Simulation summary

ωB97M-V/SMD//B3LYP-D4 predicts that the third transition state in the aqueous cleavage of the Si-O bond of Si(OH)3-OH by HF (2 further explicit waters, etchant at 1 mol/L, associative path; at this point: Si-O breaks) has a Si–O(leaving group) Wiberg bond index of 0.22, an IAO partial charge of the central Si of 1.96 e and an intrinsic atomic orbital (IAO) charge of the departing oxygen of -0.75 e.

r2SCAN molecular dynamics predicts that one impact of a neutral 25 eV Ar atom on clean (110) surface of tungsten (perpendicular incidence, nominal impact point 0.1 Å from the midpoint of the top layer's widest interatomic gap, incidence axis 1.57 and 1.73 Å from W atoms in that layer, T$_{s}$ = 0 K, depth zero at the host's topmost atom and increasing into the bulk) (remark: one trajectory, not a mean) has an increase in potential energy at t = 57.6 fs of 10.31 eV, an increase in potential energy at t = 76.3 fs of 11.27 eV, an increase in potential energy at t = 90.8 fs of 12.36 eV, an increase in potential energy at t = 117.9 fs of 12.60 eV, an increase in potential energy at t = 131.3 fs of 14.12 eV and an increase in potential energy at t = 171.4 fs of 13.94 eV.

B3LYP-D4/C-PCM predicts that the aqueous cleavage of the Zn-O bond of Zn(OH)(H2O)2-OSn(OH)3 (a cluster model of an oxide of In, Ga, Zn or Sn, such as IGZO or ITO) by F⁻ (3 additional explicit water molecules, 1 M etchant, pathway in which the metal first binds the incoming group) (remark: this method missed its lab check; the metal has fewer neighbors than in many solids, so may react far more easily than its film; the metal may hold too few waters; ωB97M-V's barriers on metals are below measured ones; forms with a further bridge, which can be much lower, were left out) has a Gibbs free energy rise ΔG (25 °C, between the two barrier-defining points of ωB97M-V) of 38.5 kJ mol⁻¹.

LAK with a full core hole on r2SCAN geometries predicts that an O atom (neighbours Zn at 1.97 Å (which has 4 O), Zn at 2.05 Å (4 O), Zn at 2.06 Å (5 O), In at 2.09 Å (5 O)) in amorphous InGaZnO4 (defect-free, quenched sample 1, 1 eV broadening, energy scale calibrated to ZnO's measured peak) (remark: not checked against measurements; a learned potential made the glass) has an O K-edge σ$_{abs}$ at peak 1 of 4 of 1.23 Mb, an O K-edge XANES peak height (absolute cross section, 2nd of 4 peaks) of 0.85 Mb, a maximum cross-section of the 3rd of 4 peaks in the O K-edge absorption spectrum of 0.40 Mb and a σ$_{abs}$ at the 4th of 4 O K-edge maxima of 0.41 Mb.

G₀W₀@r2SCAN + r2SCAN+rVV10 relaxation energies predicts that a $\mathrm{Ru_{Mo}}$ center in hexagonal MoTe$_{2}$ (remark: less sure for a partly filled d or f shell; not converged with the cell's size; not checked against measurements) has a (1+/0) thermodynamic transition level above the valence band edge of 0.48 eV.

ωB97X-D3(BJ) gives gaseous CF3CH2CHF2 (name: 1,1,1,3,3-pentafluoropropane) an algebraically smallest Hirshfeld charge of an individual fluorine atom of -0.09 e, a highest q$_{Hirshfeld}$ among the F atoms of -0.07 e, a Hirshfeld fragment charge q(CH) of 0.18 e, a Hirshfeld fragment charge q(CH$_{2}$) of 0.04 e and a q$_{Hirshfeld}$ of the C atom not bonded to H of 0.21 e.

RPBE//rev-vdW-DF2 gives the reaction cyclo[CH(Si)CHCHCHCH]* → (Cp)* + Si* on Sc/Si-terminated ScSi(010) (axes c < a < b) (remark: not checked against measurements; the program warned about an electronic state) a ΔE of reaction with adsorbates at infinite separation of -1.54 eV.

rev-vdW-DF2 predicts that the decomposition of SiHN(CH$_{3}$)$_{2}$* to N(CH$_{3}$)$_{2}$* + SiH* on the Si-terminated (10$\bar{1}$1) facet of hexagonal-phase MoSi$_{2}$ (remark: not checked against measurements) has a ΔE of reaction with adsorbates at infinite separation of -0.05 eV.